r2SCAN+rVV10 shifted to the HSE06 gap gives BaSrZrS4 (I4mm) a n$_{∞}$ of 2.53, an optical dielectric constant of 6.42, a refractive index at a wavelength of 589 nm of 2.83, a Δn(λ → ∞) of 0.026, a birefringence Δn at 589 nm of 0.027 and a direct absorption edge (α = 1 μm⁻¹) of 1.70 eV. r2SCAN shifted to the HSE06 gap gives BaCuP$_{2}$O$_{7}$ (P-1, no. 2) a n$_{∞}$ of 1.68, an optical dielectric constant of 2.81, a refractive index at a wavelength of 589 nm of 1.69, a Δn(λ → ∞) of 0.097, a birefringence Δn at 589 nm of 0.113 and an Abbe number (ν$_{d}$) of 51. r2SCAN+U shifted to the HSE06 gap gives Mg$_{7}$NiO$_{8}$ (P4/mmm, no. 123) a n$_{∞}$ of 1.74, an optical dielectric constant of 3.02, a refractive index at a wavelength of 589 nm of 1.76, a Δn(λ → ∞) of 0.018, a birefringence Δn at 589 nm of 0.022 and an Abbe number (ν$_{d}$) of 52. r2SCAN+rVV10 shifted to the HSE06 gap gives CaPtCl6 (C2/c) a n$_{∞}$ of 2.08, an optical dielectric constant of 4.32, a refractive index at a wavelength of 589 nm of 2.18, a Δn(λ → ∞) of 0.064, a birefringence Δn at 589 nm of 0.085 and an Abbe number (ν$_{d}$) of 13. r2SCAN+rVV10 shifted to the HSE06 gap predicts that Al$_{2}$Se$_{5}$ (I4/m, no. 87) has a n$_{∞}$ of 3.01, an optical dielectric constant of 9.07, a refractive index at a wavelength of 589 nm of 3.55, a Δn(λ → ∞) of 0.844, a birefringence Δn at 589 nm of 1.400 and a direct absorption edge (α = 1 μm⁻¹) of 2.53 eV. r2SCAN+U shifted to the HSE06 gap gives V$_{2}$(HPO$_{4}$)$_{3}$(PO$_{4}$) (P1, no. 1) a n$_{∞}$ of 2.03, an optical dielectric constant of 4.11, a refractive index at a wavelength of 589 nm of 2.20, a Δn(λ → ∞) of 0.152, a birefringence Δn at 589 nm of 0.202 and a direct absorption edge (α = 1 μm⁻¹) of 2.39 eV. r2SCAN shifted to the HSE06 gap predicts that K$_{8}$ThMo$_{6}$O$_{24}$ (P-1, no. 2) has a n$_{∞}$ of 1.84, an optical dielectric constant of 3.40, a refractive index at a wavelength of 589 nm of 1.88, a Δn(λ → ∞) of 0.023, a birefringence Δn at 589 nm of 0.025 and an Abbe number (ν$_{d}$) of 33. r2SCAN shifted to the HSE06 gap predicts that RaTa2V2O11 (R-3m) has a n$_{∞}$ of 1.99, an optical dielectric constant of 3.98, a refractive index at a wavelength of 589 nm of 2.05, a Δn(λ → ∞) of 0.009, a birefringence Δn at 589 nm of 0.004 and an Abbe number (ν$_{d}$) of 23. r2SCAN shifted to the HSE06 gap with spin–orbit coupling gives NaAuI$_{2}$ (R-3m, no. 166) a n$_{∞}$ of 1.91, an optical dielectric constant of 3.67, a refractive index at a wavelength of 589 nm of 1.98, a Δn(λ → ∞) of 0.391, a birefringence Δn at 589 nm of 0.446 and an Abbe number (ν$_{d}$) of 20. r2SCAN shifted to the HSE06 gap gives Li$_{2}$MgUS$_{4}$ (P2/m, no. 10) a n$_{∞}$ of 2.32, an optical dielectric constant of 5.38, a refractive index at a wavelength of 589 nm of 2.49, a Δn(λ → ∞) of 0.233, a birefringence Δn at 589 nm of 0.442 and a direct absorption edge (α = 1 μm⁻¹) of 2.47 eV. r2SCAN+rVV10 shifted to the HSE06 gap gives KNaAl2Br8 (R-3) a n$_{∞}$ of 1.74, an optical dielectric constant of 3.04, a refractive index at a wavelength of 589 nm of 1.77, a Δn(λ → ∞) of 0.009, a birefringence Δn at 589 nm of 0.010 and an Abbe number (ν$_{d}$) of 37. r2SCAN+rVV10 shifted to the HSE06 gap predicts that ScCl$_{3}$ (R-3, no. 148) has a n$_{∞}$ of 1.84, an optical dielectric constant of 3.39, a refractive index at a wavelength of 589 nm of 1.88, a Δn(λ → ∞) of 0.038, a birefringence Δn at 589 nm of 0.042 and an Abbe number (ν$_{d}$) of 29. r2SCAN+rVV10 shifted to the HSE06 gap gives C$_{13}$H$_{6}$S$_{12}$ (P-1, no. 2) a n$_{∞}$ of 2.15, an optical dielectric constant of 4.63, a refractive index at a wavelength of 589 nm of 2.38, a Δn(λ → ∞) of 0.616, a birefringence Δn at 589 nm of 0.816 and a direct absorption edge (α = 1 μm⁻¹) of 2.09 eV. r2SCAN shifted to the HSE06 gap gives AcSbO$_{2}$Se (Cmcm, no. 63) a n$_{∞}$ of 2.50, an optical dielectric constant of 6.23, a refractive index at a wavelength of 589 nm of 2.64, a Δn(λ → ∞) of 0.134, a birefringence Δn at 589 nm of 0.164 and an Abbe number (ν$_{d}$) of 14. r2SCAN+U shifted to the HSE06 gap gives TiTaV$_{2}$O$_{6}$ (P1, no. 1) a n$_{∞}$ of 2.47, an optical dielectric constant of 6.10, a refractive index at a wavelength of 589 nm of 2.90, a Δn(λ → ∞) of 0.087, a birefringence Δn at 589 nm of 0.196 and a direct absorption edge (α = 1 μm⁻¹) of 2.24 eV. r2SCAN shifted to the HSE06 gap gives Tl$_{2}$CaF$_{8}$ (C2/m, no. 12) a n$_{∞}$ of 1.56, an optical dielectric constant of 2.45, a refractive index at a wavelength of 589 nm of 1.58, a Δn(λ → ∞) of 0.059, a birefringence Δn at 589 nm of 0.062 and an Abbe number (ν$_{d}$) of 42.